Computed values

When the reaction O-H* + HfCl4 → O-HfCl3* + HCl at a full inhibitor layer of benzoic acid (bound by PhCOOH + OH* → C7H5O2* + H2O; 5.0 per nm²) on amorphous HfO2 with 6.7 OH per nm² (1.19 nm² cell) is calculated with optB88-vdW//r²SCAN+rVV10 (remark: not checked against measurements; from a constrained structure, not a true saddle; one patch of a glass that a learned potential made), the transition-state energy (relative to the separated reactants) is 3.68 eV, the activation barrier (from the adsorbed state) is 4.24 eV and the shift of the transition-state energy by the inhibitor (inhibited less uninhibited surface, each at its best site) is 5.17 eV.